DFT (PBEsol) run on (0001) surface of β-Si₃N₄ bearing 6.0 NH₂ and 6.0 NH per square nanometer, band of the Si-N stretch of NH2 bonded to Hf and Si (one mode per cell) at the reacting site before the step N-Hf(NH2)(NMe2)2* + NH3 → N-Hf(NH2)2(NMe2)* + HNMe2 (earlier: Hf(NMe2)4 binds at N-H and loses NMe2 as HNMe2, then NH3 replaces the grafted group's NMe2 with NH2, releasing HNMe2), computational cell 1.5 nm² in area finished: bond length averaged over the stretching bonds = 1.765 Å
rev-vdW-DF2 run on α-cristobalite SiO2(101) with 4.9 single silanols per nm², band of the Si-O stretch of OH bonded to Si (one mode per cell) at the reacting site after the step Hf-O-H* + Hf(NMe2)4 → Hf-O-Hf(NMe2)3* + HNMe2 (earlier: HfCl4 binds at O-H and loses Cl as HCl, then H2O replaces the grafted group's Cl with OH, releasing HCl (three times)), 1.6 nm² cell (remark: the product may have lower forms) finished: bond length averaged over the stretching bonds = 1.613 Å
rev-vdW-DF2 run on uncovered (110) face of molybdenum, band of the antisymmetric C-H stretch of CH3 bonded to Si (2 modes per cell) at the reacting site after the step SiMe3(NMe2) → SiMe3* + NMe2*, computational cell 1.1 nm² in area (remark: the product may have lower forms) finished: bond length averaged over the stretching bonds = 1.102 Å
r2SCAN+rVV10 run on SH/H-terminated Ge(100)-(2×1) (one of each per dimer, all SH on the same side of the dimer row), band of the antisymmetric C-H stretch of CH3 bonded to Si (6 modes per cell) at the reacting site after the step S-H* + SiMe3(NMe2) → S-SiMe3* + HNMe2, computational cell 1.3 nm² in area (remark: the product may have lower forms) finished: bond length averaged over the stretching bonds = 1.093 Å, interatomic force constant along the bond axis, from the Cartesian Hessian = 30.2 eV/Å²
rev-vdW-DF2 run on bare Ir(111), band of the Mo-Cl stretch of Cl bonded to Ir and Mo (one mode per cell) at the reacting site after the step MoO2Cl2 → MoOCl2* + O*, 1.0 nm² cell (remark: the product may have lower forms) finished: bond length averaged over the stretching bonds = 2.331 Å
rev-vdW-DF2 run on H-passivated Si₀.₅Ge₀.₅(100)-2×1 surface with one H atom per dimer atom, band of the symmetric C-H stretch of CH2 bonded to C and N (one mode per cell) at the reacting site after the step Si-H* + Hf(NEtMe)4 → Si-Hf(NEtMe)3* + HNEtMe, computational cell 1.2 nm² in area (remark: one random arrangement of the alloy; the product may have lower forms) finished: bond length averaged over the stretching bonds = 1.113 Å
rev-vdW-DF2 run on uncovered (111) face of rhodium, band of the C-C stretch of CH bonded to two C and Ru (the higher in wavenumber of 2 such; 2 modes per cell) at the reacting site after the step RuCp2 → Ru(C5H5)* + C5H5*, computational cell 1.0 nm² in area (remark: the product may have lower forms) finished: bond length averaged over the stretching bonds = 1.432 Å
DFT (PBEsol) run on surface-hydroxylated α-Al₂O₃(0001) with bridge-bonded OH at an areal density of 15.3 nm⁻², band of the Al-O stretch of OH bonded to two Al (2 modes per cell) at the reacting site after the step O-SiMe3* + ZnEt2 → O-ZnEt* + SiMe3Et (earlier: SiMe3(NMe2) binds at O-H and loses NMe2 as HNMe2), computational cell 1.4 nm² in area (remark: another conformer than in r2SCAN+rVV10; the product may have lower forms) finished: bond length averaged over the stretching bonds = 1.830 Å
rev-vdW-DF2 run on H/Si(001)-(2×1) (fully covered apart from the reacting sites), band of the symmetric Ge-H stretch of GeH2 bonded to Ge and Si (one mode per cell) at the reacting site after the step Ge2H6(g) → Ge2H5* + H* (at the two atoms of one dimer (bare Si and bare Si)), computational cell 2.4 nm² in area (remark: the product may have lower forms) finished: bond length averaged over the stretching bonds = 1.550 Å
DFT (PBEsol) run on uncovered (110) face of tungsten, band of the Ru-C stretch of C bonded to O, Ru and two W (the lower in wavenumber of 2 such; one mode per cell) at the reacting site after the step Ru(dmbd)(CO)3 → Ru(dmbd)(CO)2* + CO* (dmbd = 2,3-dimethylbutadiene), computational cell 1.1 nm² in area (remark: the product may have lower forms) finished: bond length averaged over the stretching bonds = 1.944 Å
r2SCAN+rVV10 run on AlN(101̄0) fully covered with Al–NH₂ and N–H groups (one adsorbate per top-layer Al or N), band of the Si-N stretch of NH bonded to Al and Si (mixed with the skeletal bend at Si bonded to three C and N; one mode per cell) at the reacting site after the step N-H* + SiMe3(NMe2) → N-SiMe3* + HNMe2, computational cell 0.9 nm² in area (remark: the product may have lower forms) finished: bond length averaged over the stretching bonds = 1.734 Å, interatomic force constant along the bond axis, from the Cartesian Hessian = 19.0 eV/Å², fraction of the band's vibrational character from the assigned motion = 44 %
DFT (PBEsol) run on amorphous InGaZnO₄ with a surface OH density of 6.9 nm⁻², band of the O-H stretch of OH bonded to Ga (one mode per cell) at the reacting site after the step O-SiH3* + H2O → O-SiH2(OH)* + H2 (earlier: SiH3(NiPr2) binds at O-H and loses NiPr2 as HNiPr2), computational cell 1.2 nm² in area (remark: one small patch, and a learned potential made the glass; the product may have lower forms) finished: bond length averaged over the stretching bonds = 0.972 Å